DFT results

Crystal & Space group & Case & Functional & Remark & Result \\
\hline
In₅Ga₂As₇ & I-4m2, No. 119 & neutral Ga on the In site (site 1 of 3), 28-atom supercell, elemental reference states & SOGGA & doubtful: it includes the strain energy of another functional's geometry & formation energy E_f -0.13 eV \\
Ca₂Zn₃GaGe₄ & C222, No. 21 & substitutional Si on the Ge site (site 1 of 3), 1 out of 12 & r2SCAN meta-GGA & - & lattice parameter a 6.135 Å; lattice parameter b 6.133 Å; unit-cell parameter c 10.37 Å; mean distance between the dopant and its 4 nearest neighbours 2.505 Å; per-atom volume change ΔV/V_0 -0.559 % \\
zinc silicate-V & Imma, No. 74 & substitutional As on the O site (site 1 of 4), 1 out of 16 & r2SCAN+rVV10 & - & net spin magnetic moment per cell 1 μ_B; largest single-site spin moment (m_max) 0.294 μ_B \\
Cs2SrSn2Se4 & C2/m & (010) surface, 4.2 Å film & HSE06 hybrid DFT & doubtful: the cells may differ in a second way, such as a distortion that only some of them made, so their differences needn't come from the stated change & calculated smallest direct gap 1.811 eV \\
VCr₃ & Cmcm, No. 63 & neutral Cr monovacancy (next to 4 Cr and 4 V), 32-atom host supercell, V-rich regime & SevenNet-l3i5 (machine-learned potential) & - & formation energy E_f 2.35 eV \\
Ga6N5P & R3 & - & DFT (PBEsol) & - & cell volume per atom 12.6 Å³/atom \\
Ba₂PtPd₃Ga₄ & C222, No. 21 & substitutional Cd on the Pd site (5-fold site), 1 out of 9 & r2SCAN meta-GGA & - & density of states within about 0.4 eV of the Fermi energy 0.490 states/eV per atom \\
InGaTe₃ & P2₁/c, No. 14 & - & HSE06 hybrid DFT & - & calculated largest energy gap near the Fermi level 1.389 eV; calculated HOMO-LUMO energy gap ΔE_HL 1.389 eV \\
KAlTi₂O₆ & C2/c, No. 15 & (110) surface, slab thickness = 13.5 Å & r2SCAN meta-GGA & - & ionization energy 6.32 eV \\
lithium hafnium chloride & R-3, No. 148 & - & rVV10 & doubtful & effective mass of electrons 3.07 m_e \\
Sb₈SeS₅Te₆ & Cm, No. 8 & - & r2SCAN+D3(BJ) & - & hole effective mass m_h* harmonically averaged over directions 0.686 m_e \\
TaNbCo₄ & P-6m2, No. 187 & neutral Nb monovacancy, 36 atoms per supercell & r2SCAN+rVV10 & - & density of states within about 0.4 eV of the Fermi energy 1.131 states/eV per atom; spin polarization P close to the Fermi level -19.50 %; net spin magnetic moment per cell 40.05 μ_B; largest single-site spin moment (m_max) 1.737 μ_B \\